Simulation summary

With PBEsol, we obtain for a neutral aluminum antisite on the ruthenium site in AlPtRuZn in #216 (32-atom cell, from the pure elements) a defect formation enthalpy ΔH$_f$ of 0.38 eV.

With HSE06, we obtain for V4SO7 in Imm2 (close pair) (remark: doubtful: it includes the strain energy of another functional's geometry) a defect pairing energy (negative when pairing is favourable) of 0.868 eV.

Calculations on La3CeCo2Ni2N2 in #69 with PBEsol yield a density of states within about 0.4 eV of the Fermi energy of 1.438 states/eV per atom, a spin polarization around the Fermi energy of 23.22 % and a maximum site-projected spin moment of 0.400 Bohr magnetons.

With HISS, we obtain for Cr$_2$F$_8$MnZn(100) surface in #12 (6.8 Å film) (remark: not the ground state) a theoretical E$_{gap}$ of 2.59 eV.

With PET-MAD-S 1.6 (machine-learned potential), we obtain for a neutral Sb-on-Ga antisite (site 3 of 3) in In3Ga3As4Sb2 in Pmm2 (24-atom cell, from the pure elements) (remark: doubtful) a defect formation enthalpy ΔH$_f$ of 2.02 eV.

With PET-OMat-S (machine-learned potential), we obtain for B$_4$CrW$_3$(010) surface in #44 (7.7 Å film) a specific surface energy of 3.44 J/m^2.

With r2SCAN+D3(BJ), we obtain for Zr2Al3 in P4/m a density of states within about 0.2 eV of the Fermi energy of 0.483 states/eV per atom.

With r2SCAN, we obtain for sulfur replacing chlorine in a sheet of Cl$_2$MnO$_2$Sn$_2$ (1 in 10) (remark: not the ground state) a length of lattice vector a of 3.594 Å, a cell length b of 11.95 Å, a vertical distance between the top and bottom atoms of 3.780 Å, a ⟨d$_{NN}$⟩ (dopant site, 2-fold coordination) of 2.397 Å and a relative variation of the area per atom of -1.444 %.

With PET-OMAD-S (machine-learned potential), we obtain for Al$_3$Nb$_5$ in #140 a bulk modulus B$_0$ of 143 GPa.

With r2SCAN, we obtain for a neutral Au-on-Bi antisite in AuBi2Te in R-3m (28-atom cell, from the pure elements) (remark: doubtful) a defect formation enthalpy ΔH$_f$ of 0.16 eV.

Calculations on a neutral zinc vacancy (site 3 of 7) in ordered Mg$_{0.125}$Zn$_{0.875}$O in #8 (32-atom cell) with r2SCAN yield a total spin magnetic moment of the cell of 1.993 Bohr magnetons and a maximum site-projected spin moment of 0.404 Bohr magnetons.

With B3PW91, we obtain for manganese replacing germanium in GeO$_4$Zr in #88 (25% Mn) a theoretical widest band gap in the vicinity of the Fermi level of 3.382 eV, a theoretical E$_{gap}$ (HOMO-LUMO) of 3.382 eV, a total spin magnetic moment of the cell of 3 Bohr magnetons and a maximum site-projected spin moment of 2.802 Bohr magnetons.

With r2SCAN+SOC, we obtain for Cu$_4$Ge$_4$Ta$_5$(101) surface in #87 (10.3 Å film) a density of states within about 0.2 eV of the Fermi energy of 0.431 states/eV per atom.

Calculations on a neutral antimony vacancy in InPd$_6$Sb in #123 (32-atom cell, from the pure elements) with MACE-MPA-0 (machine-learned potential) yield a defect formation enthalpy ΔH$_f$ of 2.96 eV.

Calculations on platinum replacing gold (site 3 of 4) in Au$_7$Pd$_3$ in #12 (7.14% Pt) with r2SCAN yield a length of lattice vector a of 14.46 Å, a cell length b of 4.091 Å, a cell length c of 5.699 Å, a ⟨d$_{NN}$⟩ (dopant site, 12-fold coordination) of 2.845 Å and a change in cell volume per atom of -0.652 %.

With r2SCAN+rVV10, we obtain for AlB2-type B$_2$Mg(10$\bar{1}$1) surface in #191 (6.3 Å film) a density of states within about 0.2 eV of the Fermi energy of 0.355 states/eV per atom.